B3LYP-D4/C-PCM run on second saddle point on the path by which water cleaves the Si–Sn bond of the SiGeSn model compound SiF₃-SnH₃ in aqueous solution, 3 further explicit waters, in pure water, associative path; at this point: H transfer finished: Si-Sn distance (bond to the leaving group) = 2.582 Å, magnitude of the imaginary frequency = 481 cm-1
B3LYP-D4/C-PCM run on second intermediate in the aqueous cleavage of the Si-Sn bond of SiF3-SnH3 (a cluster model of SiGeSn) by F⁻, 3 further explicit waters, etchant at 1 mol/L, associative path; at this point: adduct finished: Si-Sn distance (bond to the leaving group) = 2.663 Å, Si-O distance (new bond) = 1.960 Å, angle between the new bond and the bond to the leaving group = 90 degrees
B3LYP-D4/C-PCM run on first intermediate in the cleavage of the Si–Sn bond of the SiGeSn cluster model SiH₃-SnH₃ by HF₂⁻ in water, 3 further explicit waters, etchant at 1 mol/L, associative path; at this point: adduct finished: Si-Sn distance (bond to the leaving group) = 3.139 Å, Si-F distance (new bond) = 1.706 Å, angle between the new bond and the bond to the leaving group = 178 degrees
B3LYP-D4/C-PCM run on first transition state in the aqueous oxidation of the Si-Sn bond of SiH2(OH)-SnH3 (a cluster model of SiGeSn) by HO2⁻, 3 further explicit waters, etchant at 1 mol/L, multistep oxidation; at this point: Si-O forms finished: Si-Sn distance (bond to the leaving group) = 2.574 Å, magnitude of the imaginary frequency = 80 cm-1, Si-O distance (forming bond) = 2.427 Å, angle between the forming bond and the bond to the leaving group = 77 degrees